Simulation summary

intermetallic AuAl(010) slab (Pnma), 8.8 Å slab by r2SCAN+SOC => work function 4.33 eV
intermetallic Mg2ScSn3, thin film exposing the (100) face, t_film ≈ 9 Å, surface ∥ parent {110}_tet, Cd replacing the outermost Mg by DFT (PBEsol) => work function 4.15 eV
intermetallic Cr2Mn(11-20) slab (P-3m1), 9.8 Å slab by HISS => work function 4.99 eV
intermetallic MgRhZn, thin film exposing the (001) face, ~14 Å thick, indexed on the ordered crystal's axes, outermost Mg replaced by In by DFT (r2SCAN) (remark: doubtful) => work function 4.11 eV